Simulation summary

NbSi$_4$W (C2/m, No. 12), W$_{Si}$ (q = 0) center (next to 2 Nb, 5 Si and 3 W), 36-atom supercell, referenced to the pure elements by PBE → formation energy 2.66 eV
HfN$_3$TiZr (P3m1, No. 156), V$_{Zr}$ (q = 0) center, 24-atom supercell, referenced to the pure elements by PBEsol → formation energy 3.15 eV
Sn2Si4C5Ge (Pm), neutral Si vacancy (site 2 of 4), 24-atom cell, from the pure elements by PET-OMat-S (machine-learned potential) → formation energy 2.54 eV
AlGa$_5$N$_6$ (Cm, No. 8), V$_{N}$ (q = 0) center (site 6 of 6), 24-atom supercell, referenced to the pure elements by PET-OMat-S+D3(BJ) (machine-learned potential) → formation energy 3.10 eV
CNb (I4/mmm, No. 139), V$_{Nb}$ (q = 0) center, biaxially strained by -0.8% in the (001) plane, supercell of 32 atoms, niobium-rich by PBEsol → formation energy 5.08 eV
wurtzite BeTe (P63mc), neutral Be interstitial, 48-atom cell, Be-rich by PBEsol → formation energy 3.65 eV
ordered Ge$_{0.4}$Si$_{0.6}$ (Cm, No. 8), V$_{Si}$ (q = 0) center (site 3 of 6), supercell size: 30 atoms, chemical potential limit: Si-rich by PBEsol → formation energy 3.35 eV
ordered Hg$_{0.25}$Zn$_{0.75}$Te (P3m1, No. 156), Te$_{Zn}$ (q = 0) center (site 1 of 3), 32-atom supercell, referenced to the pure elements by PBE+D3 → formation energy 2.33 eV
WMoS2Te2 (P-6m2), neutral Te-on-Mo antisite, 24-atom cell, from the pure elements by LDA (remark: doubtful: it includes the strain energy of another functional's geometry) → formation energy 3.64 eV
AuPd (R$\bar{3}$m, No. 166), V$_{Pd}$ (q = 0) center, supercell size: 32 atoms, chemical potential limit: Au-rich by PBE (remark: doubtful: it includes the strain energy of another functional's geometry) → formation energy 1.09 eV
ordered Pt$_2$Ge$_{1.5}$Si$_{1.5}$ (P$\bar{6}$m2, No. 187), V$_{Ge}$ (q = 0) center (6-fold site), 30-atom supercell, referenced to the pure elements by PET-OMat-S (machine-learned potential) → formation energy 1.23 eV
Si4C3Ge (P-4m2), neutral Si vacancy (next to 4 C), 32-atom cell, from the pure elements by PBEsol (remark: doubtful) → formation energy 4.20 eV